DFT results

compound, case, method, remark, "N 1s core-level binding-energy shift relative to N bonded to 2 C and Zr in gaseous ZrCp(NMe2)3, averaged over 3 such atoms [eV]"
amorphous InGaZnO4 with 6.9 OH per nm², "N atom (in C11H24N3Zr; bonded to H, 2 C and Zr; donating an H bond to O) of reacted ZrCp(NMe2)3 (turned into C11H24N3Zr (with H from the slab, on Ga and O)), coverage 0.86 per nm²", HSE06 ΔSCF on r²SCAN+rVV10 geometries, "not checked against measurements; one small patch, and a learned potential made the glass; the surface is metastable, as it has a lower form; other products may be lower", 1.91